Calculated properties

low-density non-crystalline InGaZnO4 (mass density 5.53 g/cm³), Zn atom (neighbours O at 1.86, 1.96 and 2.04 Å; nearest metal Ga at 2.76 Å; 2.26 Å from the defect) at an O vacancy with one H 2.6 Å away (charge 0; as H on metal; the missing O was bonded to 1 Ga and 3 Zn; the metals nearest to the vacant site are Ga at 2.0 Å, Zn at 2.3 Å, Zn at 2.6 Å, Zn at 2.8 Å and Zn at 3.3 Å); r2SCAN meta-GGA (remark: not checked against measurements; a learned potential made the glass; the structure isn't a minimum in HSE06; it may ionize in a larger cell; the isotropic part lacks core polarization; this form is never the stable one in HSE06); Fermi contact term a_iso for ⁶⁷Zn: 137 MHz; principal value of A(⁶⁷Zn) with the smallest magnitude: 132 MHz; principal ⁶⁷Zn hyperfine coupling constant of intermediate magnitude: 133 MHz; ⁶⁷Zn hyperfine principal value (largest in magnitude): 147 MHz